- Si(110)–SiO2 interface model 2, Si atom (bonded to 4 O at 1.61 to 1.65 Å; 4.7 Å from the defect's centre; 4.1 Å into the amorphous SiO2 from the interface) at a Si dangling bond (backed by three O) (charge 0; spin moment 1 μB; 3.5 Å into the amorphous SiO2 from the interface) in a stack: HSE (remark: one small model of the interface) q_IAO(Si) in the ground state 1.83 e